compound & symmetry & functional & bulk modulus [GPa] \\
\hline
LaY$_{7}$N$_{8}$ & Fm$\bar{3}$m & r²SCAN & 163 \\